According to GGA-PBEsol, Ag2AlGaPd4 (No. 47) ((1+1) SL) has an electronic DOS in a window of about ±0.4 eV centered on the Fermi energy of 0.291 states/eV per atom.
According to PBEsol+SOC, Au2MnRhS4 (No. 3) ((1+1) SL) has an electronic DOS in a window of about ±0.4 eV centered on the Fermi energy of 0.418 states/eV per atom, a largest single-site spin moment (m_max) of 2.011 Bohr magnetons and a largest magnitude of the atomic orbital moment μL of 0.015 Bohr magnetons.
According to HISS, CuIrTi2Zr2 (No. 123) ((1+1) SL) has an electronic DOS in a window of about ±0.4 eV centered on the Fermi energy of 0.370 states/eV per atom.
At the r²SCAN-L level, Hf3Zr3PtPd (R3) (1 + 1 superlattice) shows an electronic DOS in a window of about ±0.4 eV centered on the Fermi energy of 1.097 states/eV per atom.
According to LDA, Nb5Ta (No. 164) has an electronic DOS in a window of about ±0.4 eV centered on the Fermi energy of 1.422 states/eV per atom.
At the r²SCAN level, La2Co2Si3Ge3 (Pmn21) (2 + 2 superlattice) shows an electronic DOS in a window of about ±0.4 eV centered on the Fermi energy of 0.353 states/eV per atom.
At the r²SCAN level, AgCo6IrNb2Ta2 (No. 160) ((1+1) SL) shows an electronic DOS in a window of about ±0.4 eV centered on the Fermi energy of 1.266 states/eV per atom.
According to r²SCAN, FeNiZn4Cd2 (P4/mmm) has an electronic DOS in a window of about ±0.4 eV centered on the Fermi energy of 0.393 states/eV per atom, a degree of spin polarisation around EF of -24.89 % and a largest single-site spin moment (m_max) of 2.627 Bohr magnetons.